Calculated properties

Crystal & Space group & System & Method & Remark & Transition level above valence band (0/-1) [eV] & Transition level below conduction band (0/-1) [eV] \\
\hline
zinc-blende GaP & F-43m & S on P's site next to a vacancy of P & HSE & the host may rearrange around S_P–v_P(0); S_P–v_P(-1) can rearrange into a lower defect; the host may rearrange around S_P–v_P(-1); S_P–v_P can rearrange into a lower defect & 1.48 & 0.76 \\